At the r²SCAN level, NaCaLuH6 [P-6, hexagonal] ((0001) in-plane biaxial strain of -0.5%) shows a lattice constant a of 5.720 Å, a lattice constant c of 3.388 Å, a density of 4.223 g/cm³, a mean distance to the nearest neighbour of 2.176 Å, a shortest distance from Na to its first shell of neighbours of 2.213 Å and a longest distance from Na to its first shell of neighbours of 2.213 Å.